Calculated properties

Crystal & Symmetry & System & Functional & Result \\
\hline
monoclinic NiPS & P2$_1$/c & - & MACE-MPA-0 (machine-learned potential) & energy of formation -0.36 eV per atom \\
SrV3O8 & C2/m & (110) surface, 9.3 Å film & HISS & net moment 0.08 μB per atom \\